crystal & space group & case & functional & remark & result \\
\hline
amorphous GaZnO_x (Ga/Zn = 1/5) & - & O atom (bonded to 1 Ga and 3 Zn at 2.03 to 2.12 Å), quenched sample no. 6, free of defects & LAK on r²SCAN geometries & such values missed their lab check; a learned potential made the glass & ¹⁷O quadrupolar coupling constant C_Q 2.99 MHz \\
H interstitial near the o-HfO₂(100)/a-SiO₂ interface & - & 1.9 Å into the amorphous SiO2 from interface 1, bonded to 1 O at charge +1, bonded to 1 Si at charge -1, Fermi level at the VBM of orthorhombic HfO2, against H2 molecules & HISS & one site in one model; not checked against measurements & defect formation energy in charge state +1 -4.68 eV \\
m-ZrO₂ & - & scandium-chlorine pair (Sc_Zr–Cl_O), 0 charge state, on the oxygen site with 3 zirconium neighbors between 2.05 and 2.16 Å & r²SCAN & - & q_Bader(O) averaged over 2 atoms 5.0 Å from the defect center -1.35 e; Bader partial charge q on one oxygen atom lying 5.4 Å from the defect center -1.34 e \\
diamond-cubic Ge & Fd-3m, #227 & iridium substitutional, 1 × 10²⁰ cm⁻³ neutral defects, each with 1 unpaired spin & r²SCAN + T-matrix and Boltzmann transport & this method missed its lab check; leaves out scattering by the defect's spin or reorientation & κ_L at 200 K 39.6 W/mK; κ_L at 400 K 23.9 W/mK; κ_L at 600 K 17.4 W/mK \\
an O vacancy near the interface of HfO2/SiO2 on Si(110) & - & 0.1 Å into the amorphous HfO2 from interface 2, the first interface of SiO2 with HfO2, total charge +1, reaction: H in the O vacancy → the vacancy + H on a nearby anion & r²SCAN + harmonic transition-state theory & one path at one site in one model; an end point may not be fully relaxed; only H's modes are counted; no tunnelling; not checked against measurements & k_H/k_D for the forward reaction at 125 °C 2.1; k_H/k_D for the forward reaction at 400 °C 1.7 \\
the aqueous equilibrium [Y(C2H3O2)(H2O)6]²⁺ ⇌ [Y(C2H3O2)(OH)(H2O)5]⁺ + H⁺ & - & ligand, in any protonation state: acetate & LC-ωPBE-D3(BJ)/SMD//B3LYP-D4 with no outer waters and a literature proton hydration energy & the same calculation in ωB97M-V/SMD missed its lab check; the method's mean absolute error on like measurements is 4.1 log units & dissociation constant (pKa, 25 °C) 10.1 \\
N vacancy near the interface of SiO2 on Si3N4 (model 2) & - & 2.2 Å inside amorphous Si₃N₄ from interface 2, site with 3 bonds to Si, E_F set at E_V of amorphous Si₃N₄, exchange with N₂ molecules & r²SCAN & one site in one model; not converged with the cell's size; not checked against measurements & defect formation energy in charge state +3 -0.13 eV; defect formation energy in charge state +2 1.64 eV \\
zinc-blende InP & F-43m & N on P's site next to O on P's site, charge +1, Cs symmetry, local vibrational mode: the 3rd highest of 6, shared by the defect's N and O & PBEsol at r²SCAN's lattice & the structure may be metastable in r2SCAN & harmonic vibrational frequency (64-site supercell, single k-point) 388 cm⁻¹ \\
Ta2AlC & P63/mmc & Bi migration by the vacancy mechanism, on Al's site, paired with a vacancy of Al & r²SCAN & not checked against measurements; activation energies built on it missed their lab check & migration energy in the (001) plane 0.69 eV; highest transition-state energy among the impurity hops, referenced to the ground-state impurity–vacancy complex 0.43 eV \\
Mo₂C & Pbcn, #60 & boron interstitial defect, B₂H₆ and H₂ partial pressures of 1 bar each, compound formation neglected & r²SCAN+rVV10 on rescaled r²SCAN geometries & not checked against measurements; beyond the dilute limit, so only a formal value & log10 of the boron solubility (atoms per host atom) at 400 °C 0.5; log10 of the boron solubility (atoms per host atom) at 800 °C 2.2 \\
amorphous InZnO_x (In/Zn = 1/5) & - & In atom (bonded to 5 O; 3.06 Å from the defect) at interstitial H (charge -1; as H on metal; nearest metals Zn at 1.7 Å, Zn at 1.7 Å, Zn at 2.1 Å, Zn at 2.6 Å and In at 3.1 Å) & HSE06 on r²SCAN geometries & such values missed their lab check, which had only other elements; a learned potential made the glass; usually not the lowest form at this charge & C_Q(¹¹⁵In) -268 MHz \\
amorphous GaZnO_x (Ga/Zn = 5/1) & - & Zn atom (bonded to 4 O; 3.26 Å from the defect) at an O vacancy with one H 2.1 Å away (charge -1; as H on metal; the missing O was bonded to 3 Ga; the metals nearest to the vacant site are Ga at 1.5 Å, Ga at 1.6 Å, Ga at 2.1 Å, Ga at 3.2 Å and Zn at 3.3 Å) & LAK on r²SCAN geometries & such values missed their lab check; a learned potential made the glass; metals trap two of the electrons & nuclear quadrupole coupling constant C_Q of ⁶⁷Zn -13.7 MHz \\
single Ir adatom at a B-type step on Ir(111) with Ti in every other edge site & - & - & GGA-PBEsol & the same calculation in r2SCAN+rVV10 missed its lab check on barriers; the adatom is metastable, as it's lower once it enters or rearranges the surface; the added element's arrangement is assumed & activation energy for step descent via the exchange mechanism, starting at the upper edge 0.174 eV; ESB for descent by exchange (descent transition state relative to terrace transition state) -0.752 eV \\
gaseous [ZnCl2]2 & - & name: zinc dichloride dimer & binary-encounter-Bethe (BEB) theory on Hartree-Fock orbitals with an ωB97M-V threshold & this method missed its lab check & total electron ionization (EI) cross-section maximum 16.4 Å² \\
wurtzite ZnS with Mg on 33.3% of the cation sites & - & stress-free, one quasi-random Zn32Mg16S48 cell, uniform polarization reversal through the layered hexagonal structure & GGA-PBEsol & - & spontaneous polarization P_s (half the switched charge along c) 61.2 μC cm⁻² \\
gas-phase dissociative electron attachment e⁻ + HfCpBr2 → HfCpBr + Br⁻ & - & - & CCSD(T)//ωB97X-D3(BJ) & not checked against measurements; a ground state's spin is unsure & reaction threshold energy from thermochemistry at 0 K 1.30 eV \\